Calculated properties

Crystal & Space group & Method & High-frequency dielectric constant & Refractive index & Optical birefringence & sub-bandgap reflectance & Electronic polarisability [Å³ per formula unit] \\
\hline
ditellurium pentoxide & P21 & HSE06 hybrid DFT & 4.04 & 2.01 & 0.251 & 0.113 & 12.0 \\